Computed values

crystal  symmetry  case  method  remark  result
gas-phase dissociative electron attachment e⁻ + Ir(MeCp) → Ir⁻ + MeCp  -  -  ωB97M-V//ωB97X-D3(BJ)  not checked against measurements  thermochemical threshold energy at 0 K 1.43 eV
breaking of the silicon-silicon bond in SiHF2-SiH3 (a molecular model of silicon) by liquid water  -  +3 explicit H2O, pure H2O, associative  PBE0-D3(BJ)/SMD//B3LYP-D4  this method missed its lab check  Gibbs energy barrier at 25 °C (largest rise from the reactants or any minimum reached first) 80.4 kJ/mol; log10 of the Eyring rate per bond in s⁻¹ (25 °C, in pure water) -1.3
cubic NiAl  No. 221  P bound to the Al vacancy, P adjacent to 8 Ni and 6 Al, including the cost of creating the vacancy, PH3 as P source with H2 as by-product, elemental reservoir for the removed Al  RPBE on rescaled r2SCAN geometries  not checked against measurements  solution energy (without zero-point energy) 1.25 eV; solution energy (with zero-point energy from r2SCAN) 1.06 eV
a 2-atom In cluster on graphene  -  lowest flat-lying form  r2SCAN+rVV10  -  shortest In-In distance within the cluster 3.26 Å; shortest distance to a surface C atom 2.90 Å; net Bader charge on the cluster 0.63 e; net Hirshfeld spin moment on the cluster 1.0 μB; adhesion energy against the free cluster frozen in this shape (positive if bound) 0.79 eV